Within PBEsol, TaRh (space group P21/m, monoclinic) is found to have a minimum optical phonon frequency ω_min at the Γ point (imaginary modes negative) of 78.04 1/cm.
CuO2F (space group C2221, orthorhombic) (-2% biaxial strain in the (001) plane) was studied in HLE17, where its DOS near EF (about ±0.2 eV) equals 0.190 states/eV per atom.
YSc4Ru5 (space group P4/mmm, tetragonal) was studied in vdW-DF2 (remark: doubtful: it includes the strain energy of another functional's geometry), where its formation enthalpy equals -0.57 eV/atom.
Within PBEsol, TiPt4Cu (space group F-43m, cubic) is found to have a formation enthalpy of -0.21 eV/atom.